Ca2MgTeO6 [C2/m] by DFT (r2SCAN) → average ε$_{∞}$ 3.439, orientationally averaged refractive index in the long-wavelength limit 1.855
AgS$_{4}$Sr$_{2}$Y [P2/m, No. 10] by DFT (r2SCAN) → average ε$_{∞}$ 5.399, orientationally averaged refractive index in the long-wavelength limit 2.324